Simulation summary

| Compound | Symmetry | Case | Theory | Result |
|---|---|---|---|---|
| ordered Mg₀.₅Cd₀.₁₂₅Hg₀.₁₂₅Zn₀.₂₅S | Cm | - | PET-MAD-S 1.6 (machine-learned potential) | K_0 62 GPa |
| NbAsP | C2/m | (100) slab, 11.9 Å thick film | PET-OMAD-S (machine-learned potential) | specific surface energy 2.21 J/m2 |